{"formula": "second intermediate in the aqueous cleavage of the Hf-O bond of Hf(OSiH3)2(OH)-OSiH3 (a cluster model of a silicate of Hf) by HF", "case": "3 further explicit waters, etchant at 1 mol/L, a path on which the metal first binds the new group; at this point: with the bond whole and a new group other than water on the metal", "xc": "B3LYP-D4/C-PCM", "r(Hf–O_leaving) [Å]": 2.317, "Hf-F bond length (entering group) [Å]": 2.021, "angle θ between the newly formed bond and the bond to the leaving group (LG) [deg]": 85}
{"formula": "gas-phase reaction Hf(MeCp)2(CH3)2 + Si(OH)(CH3)(OSiH3)2 → Hf(OSi(CH3)(OSiH3)2)(MeCp)(CH3)2 + MeCpH", "case": "second reactant: a molecular model of a silanol beside a methyl; surface modeled: a low-k organosilicate; MeCpH: 1-methylcyclopentadiene", "xc": "ωB97X-D3(BJ)", "r_Hf–O (new bond in product 1) [Å]": 1.96, "Mayer bond order between the newly bonded Hf and O atoms in the first product": 0.92, "Hirshfeld charge of Hf in the first product [e]": 0.68, "length of the newly formed H–C bond in the second product [Å]": 1.11, "MBO(H–C) for the new bond in the second product": 0.92}